DFT results

| crystal | system | theory | remark | result |
|---|---|---|---|---|
| amorphous SiO₂ film surface with an areal OH density of 4.1/nm² | reaction OH* + AcOH → OAc* + H2O (AcOH = acetic acid), slab cell with a surface area of 1.45 nm² | rev-vdW-DF2//r2SCAN+rVV10 | r2SCAN+rVV10 missed its lab check on barriers; one patch of a glass that a learned potential made; the slab has a lower form | activation barrier from the adsorbed state 1.09 eV; ΔE‡ relative to the separated reactants 0.04 eV |
| a-InGaZnO₄ (low density, 4.75 g/cc) | In atom (with a share of the trapped electrons; neighbours O at 2.13, 2.15 and 2.16 Å; nearest metal Zn at 2.51 Å; 2.85 Å from the defect) at interstitial H (charge -1; as a hydroxyl; nearest metals Ga at 2.4 Å, In at 2.5 Å, Zn at 2.7 Å, In at 2.9 Å and In at 3.0 Å) | LAK ΔSCF on r2SCAN geometries | not checked against measurements; a learned potential made the glass; metals trap two of the electrons, and in HSE06 such forms are almost never as stable as charge +1; without the cell's charged background, about 0.2 eV higher per unit of positive charge | In 3d BE shift vs. mean In BE of the defect-free film -0.61 eV |